Calculated properties

Compound	System	Theory	Remark	Result
zincblende GeSi	Ta atom occupying a Si lattice site, ordered model, charge +1, Ta relaxed off the site, like an interstitial beside a vacancy, no free-carrier scattering, 1e20 defects/cm³	HSE06 (partly with r²SCAN force constants) + T-matrix and Boltzmann transport	the same calculation in r2SCAN missed its lab check on dopants that give free carriers; from a small supercell, whose images affect the defect strongly; the real, disordered material conducts heat much less well	kL (T = 300 K, boundary scattering length 20 nm) 5.70 W m⁻¹ K⁻¹; kL (T = 300 K, boundary scattering length 100 nm) 9.15 W m⁻¹ K⁻¹; kL (T = 300 K, boundary scattering length 1000 nm) 14.6 W m⁻¹ K⁻¹
gaseous Ni(C2H4)(CO)	name: carbonyl(ethylene)nickel	ωB97M-V//ωB97X-D3(BJ)	-	proportion of C 2p character in the extra electron's orbital in the optimised anion structure 73 %; proportion of O 2p character in the extra electron's orbital in the optimised anion structure 12 %; share of the attached electron's orbital in the relaxed anion not accounted for by the isolated atoms' occupied shells 10 %; root-mean-square radius of the excess electron's orbital at the optimized anion geometry 2.3 Å